[transition-state theory on HSE06-D3(BJ)//r2SCAN+rVV10] amorphous SiO2 surface with an OH density of 4.1 nm⁻², etch step (*O)2SiF2 + HCl(g) → (*O)SiClF2 + *OH (HCl breaking the Si-O back bond; once the site has reacted with 1 HF), at a site where one Si atom starts bonded to F at 1.57, F at 1.58, O at 1.59, O at 1.61 Å, 1.45 nm² cell (remark: r2SCAN+rVV10 missed its lab check on barriers; one patch of a glass that a learned potential made; one site of one small amorphous model; the surface is metastable, as it has a lower form): log10 of the rate per vacant site in s⁻¹ for barrier crossing from the gas phase, 1 Torr and 25 °C = -14.6, log10 of the rate per vacant site in s⁻¹ for barrier crossing from the gas phase, 1 Torr and 250 °C = -7.4, log10 of the rate per vacant site in s⁻¹ for barrier crossing from the gas phase, 1 Torr and 600 °C = -3.4, log10 k_ads→TS (s⁻¹) at 25 °C, adsorbed state as reactant = -12.1, log10 k_ads→TS (s⁻¹) at 250 °C, adsorbed state as reactant = -1.9, log10 k_ads→TS (s⁻¹) at 600 °C, adsorbed state as reactant = 3.5
[B2GP-PLYP-D3(BJ)//ωB97X-D3(BJ)] gaseous TiMeF, name: fluoro(methyl)titanium (remark: the singlet is spin-contaminated, so the true gap is probably about twice this): ΔE(triplet → singlet) excluding zero-point energy = 0.42 eV
[harmonic transition-state theory on r2SCAN+rVV10//rev-vdW-DF2] reaction CH* → C* + H* on Si-terminated IrSi(011) (axes b < a < c) (remark: the same calculation in rev-vdW-DF2 missed its lab check on barriers; the surface itself rearranges): log10(k_1/s⁻¹), forward step, T = 200 °C = -0.8, log10(k_1/s⁻¹), forward step, T = 300 °C = 1.7, log10(k_1/s⁻¹), forward step, T = 400 °C = 3.4, log10(k_rev/s⁻¹) at 300 °C, per site at unit coverages = 5.0
[r2SCAN+rVV10//rev-vdW-DF2] CuAl2 (copper dialuminide) (I4/mcm, tetragonal), (1 1 2) facet, outer planes as cut: Al2Cu2/Al/Al/Al2Cu2 at depths of 0.0/0.7/1.4/2.1 Å, axes: 6.0 × 6.0 × 4.9 Å (remark: not checked against measurements; in this method the crystal is unstable against its neighbouring phases): γ_surf (at mid-range chemical potentials) = 1.8 J/m2
[LC-ωPBE-D3(BJ)/SMD//B3LYP-D4] Hf silicate Hf-O bond cleavage by HCl (HfF3-OSi(OH)3 cluster, water as solvent), 3 further explicit waters, etchant at 1 mol/L, its parts already together, a path on which the metal first binds the new group (remark: this method missed its lab check; includes the metal's uptake of water; the metal may hold too few waters; forms with a further bridge, which can be much lower, were left out): Gibbs free energy of the reactant complex relative to the separated reactants at 25 °C = -57.5 kJ mol⁻¹, ΔG_TS1 relative to the sum of the isolated reactants (Hf–Cl bond making, T = 25 °C) = -28.4 kJ mol⁻¹, ΔG(INT) relative to isolated reactants (bond unbroken, new metal-bound group other than H₂O, T = 25 °C) = -68.9 kJ mol⁻¹, free energy of the second transition state (Hf–O bond breaking) relative to the isolated reactants at 25 °C = -48.0 kJ mol⁻¹, Gibbs free energy of the product complex relative to the separated reactants at 25 °C = -68.5 kJ mol⁻¹
[LAK on r2SCAN geometries] low-density non-crystalline InGaZnO4 (mass density 4.75 g/cm³), O atom (bonded to 3 In and 1 Ga; 2.96 Å from the defect) at an O vacancy (charge 0; the missing O was bonded to 3 In; nearest metals In at 1.8 Å, In at 1.9 Å, In at 2.3 Å, Ga at 3.2 Å and Zn at 3.6 Å) (remark: such values missed their lab check; a learned potential made the glass): ¹⁷O quadrupolar coupling constant C_Q = 0.95 MHz
[r2SCAN+rVV10] free-standing α-Al2O3 in the corundum structure (R-3c, (10-10) slab, thickness = 12 cation layers), indexed on a 4.8 × 4.8 × 13.0 Å cell, with 2 × (O replaced by 2 F) on each face per 62 Å² cell (remark: not checked against measurements): relaxation of the metal-layer spacing d_7,8 compared with the bulk crystal (first layer on the side with the higher vacuum energy level) = -0.4 %, relaxation of the metal-layer spacing d_8,9 compared with the bulk crystal (first layer on the side with the higher vacuum energy level) = 0.7 %, relaxation of the metal-layer spacing d_9,10 compared with the bulk crystal (first layer on the side with the higher vacuum energy level) = -1.5 %, relaxation of the metal-layer spacing d_10,11 compared with the bulk crystal (first layer on the side with the higher vacuum energy level) = 3.8 %, relaxation of the metal-layer spacing d_11,12 compared with the bulk crystal (first layer on the side with the higher vacuum energy level) = -3.0 %
[optB88-vdW//rev-vdW-DF2] SiF2N(CH3)2 adsorption on Ru/Si-terminated CsCl-type RuSi(110) (remark: the same calculation in rev-vdW-DF2 missed its lab check): formation energy referenced to gas-phase CH4, NH3, SiH4, HF and H2 = -2.94 eV